Simulation summary

When an H atom (neighbours In at 1.80 Å (which has 5 O), In at 2.18 Å (5 O); nearest O at 2.56 and 2.65 Å) at interstitial H (charge -1; as H on metal; nearest metals In at 1.8 Å, In at 2.2 Å, In at 2.8 Å, Ga at 3.6 Å and In at 3.6 Å) in amorphous In-Ga-Zn oxide (In:Ga:Zn = 3:1:1) is calculated with HSE06 on r2SCAN geometries (remark: such values missed their lab check, which had only other elements; a learned potential made the glass; the structure isn't a minimum in HSE06; usually not the lowest form at this charge; includes a lasting rearrangement of the glass), the nuclear quadrupole coupling constant C_Q of ²H is 0.047 MHz and the asymmetry parameter η of the electric field gradient tensor is 0.61.
When a top Zr atom (originally bonded to 6 F) carrying 4 H (the surface has 4 F fewer) on β-ZrF4(-111) (1.80 nm² cell) is calculated with r2SCAN+rVV10, the atomic charge of Zr from Bader analysis is 2.54 e, the total ligand charge by Bader partitioning is -2.03 e, the displacement of the Zr atom toward the vacuum is -0.07 angstrom, the shortest Zr-surface bond distance, d_min is 2.09 angstrom and the number of bonds anchoring the zirconium atom to the surface that remain is 3.